SevenNet-l3i5 (machine-learned potential) gives monoclinic Nb2SrC2 [No. 10] a Voigt–Reuss–Hill shear modulus of 20.33 GPa, an E_Hill of 57.06 GPa, an isotropic Poisson ratio (VRH) of 0.404, a polycrystalline longitudinal elastic wave velocity v_l of 4.778 km s⁻¹, a speed of sound (shear waves, polycrystal) of 1.921 km s⁻¹ and a θ_D from the mean sound velocity of 247.5 K.
SevenNet-l3i5 (machine-learned potential) predicts that Co4Ni3Al7 [P3m1] has a Voigt–Reuss–Hill shear modulus of 41.78 GPa, an E_Hill of 114.1 GPa, a C11 of 180.0 GPa, a C12 of 114.2 GPa, a C13 of 112.5 GPa and a C33 of 246.5 GPa.
MACE-MPA-0 (machine-learned potential) predicts that monoclinic NiCo6Ru [No. 6] has a Voigt–Reuss–Hill shear modulus of 110.6 GPa and an E_Hill of 282.0 GPa.
EAM (force field) gives Ta5Mo3 [R32] a Voigt–Reuss–Hill shear modulus of 82.13 GPa, an E_Hill of 218.5 GPa, a C11 of 320.5 GPa, a C12 of 151.8 GPa, a C13 of 175.1 GPa and a C33 of 286.3 GPa.